Computed values

| Formula | Symmetry | Case | experimental value | Functional | Remark | Result |
|---|---|---|---|---|---|---|
| Sn$_2$RuSc | Pnma | - | - | r²SCAN | - | formation energy -0.41 eV/atom |
| VMn$_2$Te$_5$ | P$\bar{1}$ | - | - | r²SCAN+rVV10 | - | volume 26.0 Å³/atom |
| LiSr4CuNi2N4 | Cmmm | double counting: fixed, bands: pbesol, kelvin: 600 | - | PBEsol+DMFT at 600 K with a fixed double counting, paramagnetic | - | paramagnet's gap by DMFT 0.5 eV; paramagnet's largest lasting local moment along one axis by DMFT 0.87 μB; largest instantaneous local moment along one axis by DMFT 1.11 μB |
| RhRu$_3$ | P6$_3$/mmc | (0001) surface plane | - | PBEsol | - | surface energy 2.58 J/m2 |
| AgSbS2 | P4122 | - | - | r²SCAN | - | bulk modulus 45 GPa |
| Fe$_4$SrO$_7$ | P$\bar{3}$1m | - | - | r²SCAN+U | - | formation energy -1.82 eV/atom |
| rhombohedral AlBiO$_3$ | R3c | - | density 8.201 g/cm³ (perovskite, from unit-cell volume) | r²SCAN | - | density 8.49 g/cm³; energy above competing phases 52 meV/atom; cohesive energy 5.13 eV/atom |
| NaY4Co5C5 | P42/m | double counting: fixed, bands: r2scan, kelvin: 600 | - | r²SCAN+DMFT at 600 K with a fixed double counting, paramagnetic | - | paramagnet's gap by DMFT 0.0 eV; paramagnet's largest lasting local moment along one axis by DMFT 0.70 μB; largest instantaneous local moment along one axis by DMFT 1.51 μB |
| MnNb$_3$ | Immm | - | - | r²SCAN | - | formation energy 0.09 eV/atom |
| SnGe$_7$P$_{16}$ | Pm | - | - | the Wannier-Mott model (on r²SCAN's masses and permittivity) | - | binding energy of the exciton by the Wannier-Mott model 0.044 eV; radius of the exciton by the Wannier-Mott model 19.0 Å |
| Ti$_4$MgLiK$_3$Te$_9$ | P3m1 | - | - | r²SCAN | - | calculated band gap 0.25 eV |
| ZrReSi | P-62m | - | - | r²SCAN | - | net magnetic moment 0.00 μB/atom |
| IrY$_2$O$_5$ | R$\bar{3}$m | - | - | r²SCAN | - | net magnetic moment 0.00 μB/atom |
| Mo2Si2O7 | C2/m | - | - | r²SCAN+U | - | largest atomic moment 1.77 μB; magnetisation 0.00 T; lead of parallel spins over the best other order -11 meV per magnetic atom |
| Tc$_7$SiO$_{24}$ | Pm$\bar{3}$m | - | - | r²SCAN | - | formation energy -1.47 eV/atom |
| Mo$_2$ThInN$_5$ | P4/mmm | - | - | r²SCAN | - | volume 13.8 Å³/atom |
| LaCuAl | P-62m | (30-31) surface | - | r²SCAN+rVV10 | - | surface energy 1.34 J/m2 |
| MgAlON | P4/mmm | - | - | r²SCAN | - | formation energy -2.11 eV/atom |
| NiCO$_3$ | R$\bar{3}$c | - | - | r²SCAN+U | - | energy to give off O2 5.02 eV per molecule; mass that the first step gives off as O2 40.4 % |
| Rh$_7$Mn$_9$Li$_7$O$_{32}$ | P1 | - | - | r²SCAN+U | the magnetic order is undecided | net magnetic moment 0.38 μB/atom |
| ScFe$_2$SbS$_5$ | P1 | - | - | r²SCAN+rVV10 | - | calculated least direct gap 0.52 eV |
| Au$_2$Mn | Cmcm | - | Au2Mn (tetragonal, I4/mmm): saturation moment per atom 1.13 μB (in a saturating field, field-induced ferromagnetic state, fields up to 300 kOe, pulsed-field magnetization) | r²SCAN+rVV10 | - | net magnetic moment 0.00 μB/atom |
| TaIn$_2$O$_5$ | Cc | - | - | r²SCAN | - | volume 13.8 Å³/atom |
| AlAg$_5$S$_4$ | P$\bar{4}$2$_1$m | - | - | r²SCAN+rVV10 | - | formation energy -0.41 eV/atom |